r²SCAN predicts that orthorhombic La₄Nb₆O₁₉ (I222, #23) has a volumetric mass density of 6.20 g/cm^3, an energy above the convex hull of competing phases of 86 meV per atom and a cohesive energy Ec of 6.93 eV atom⁻¹.